Calculated properties

Within HSEsol, orthorhombic Zn$_2$Mg$_2$CsAs$_3$ (Pmmm) is found to have a computed direct band gap of 1.394 eV. Within PBEsol, rhombohedral AlAuTe$_2$ (R$\bar{3}$m) is found to have a C33 of 214.7 GPa, a C44 of 2.89 GPa and a Poisson's ratio (Voigt–Reuss–Hill average) of 0.391. Sn2Si2CGe3 (Amm2) (-4.5% uniaxial strain along [001]) was studied in r²SCAN (remark: without LO-TO splitting), where its maximum zone-center phonon frequency (no LO-TO splitting) equals 539 1/cm. Within PET-OMat-S (machine-learned potential), monoclinic Ti$_3$TaNb$_4$Si$_4$ (C2/m) (remark: doubtful: the cell and its end members may not have kept one structure) is found to have an E$_{mix}$ (ref. NbTiSi and NbTaSi, both I4/mmm) of -9.575 meV/atom.